Simulation summary

PBEsol run on Ag-Zn-In compound AgZnIn (space group P3m1) finished: density of states N(E) averaged over approximately EF ± 0.4 eV = 0.316 states/eV per atom
HSE06 run on La-Sc-Zn compound LaScZn2 (space group P4/mmm) finished: density of states N(E) averaged over approximately EF ± 0.4 eV = 0.727 states/eV per atom
HSE06 run on MgNi2Cu3 (space group R-3m) finished: density of states N(E) averaged over approximately EF ± 0.4 eV = 0.421 states/eV per atom
HSE06 run on Ba5Ge2Bi (space group I4/mcm), neutral native Ge interstitial, 32-site supercell finished: density of states N(E) averaged over approximately EF ± 0.4 eV = 0.324 states/eV per atom
HISS run on hafnium nickel phosphide HfNi11P (space group C2/m), neutral vacant Ni site (next to 8 Ni and 2 P), 26-site supercell finished: density of states N(E) averaged over approximately EF ± 0.4 eV = 0.504 states/eV per atom
HSE06 run on Cr3W4CN6 (space group P3m1), W-site vanadium (site 3 of 4), doped with 25% vanadium finished: density of states N(E) averaged over approximately EF ± 0.4 eV = 0.469 states/eV per atom
BEEF-vdW run on titanium tungsten phosphide TiWP2 (space group P-3m1), neutral native Ti interstitial, 36-site supercell finished: density of states N(E) averaged over approximately EF ± 0.4 eV = 0.484 states/eV per atom
r2SCAN+SOC run on Ti-In-Al compound Ti3InAl2 (space group P4/mmm), Ti-site Nb (next to 8 Al and 4 Ti), 1-in-12 replacement finished: density of states N(E) averaged over approximately EF ± 0.4 eV = 0.742 states/eV per atom
r²SCAN run on rhodium nickel silicide RhNi3Si2 (space group Pmc21) finished: density of states N(E) averaged over approximately EF ± 0.4 eV = 0.303 states/eV per atom
PBEsol run on palladium indium germanide Pd5InGe (space group P4/mmm), Pd-site Li (12-fold site), 1-in-20 replacement finished: density of states N(E) averaged over approximately EF ± 0.4 eV = 0.304 states/eV per atom
SG4 run on La-Au-Zn compound La3Au3Zn8 (space group P-1), neutral native Au interstitial, 28-site supercell finished: density of states N(E) averaged over approximately EF ± 0.4 eV = 0.501 states/eV per atom
r²SCAN run on In2BiSe2S2 (space group Imma) finished: density of states N(E) averaged over approximately EF ± 0.4 eV = 0.245 states/eV per atom
r2SCAN+SOC run on Y-Pt-Pd-Sn compound Y3PtPd2Sn3 (space group P31m), neutral Pt antisite on the Pd site, 27-site supercell finished: density of states N(E) averaged over approximately EF ± 0.4 eV = 0.341 states/eV per atom
HSEsol run on lead tin mercury telluride PbSn2HgTe4 (space group P2/m), Sn-site In (site 2 of 2), doped with 12.5% indium finished: density of states N(E) averaged over approximately EF ± 0.4 eV = 0.262 states/eV per atom
r2SCAN+rVV10+SOC run on ScPd5As (space group P4/mmm), Si substituting for As, 1 in 4 finished: density of states N(E) averaged over approximately EF ± 0.4 eV = 0.209 states/eV per atom
r²SCAN run on Ta-Pd compound TaPd7 (space group C2/m), neutral vacant Pd site (next to 8 Pd and 4 Ta), 32-site supercell finished: density of states N(E) averaged over approximately EF ± 0.4 eV = 0.510 states/eV per atom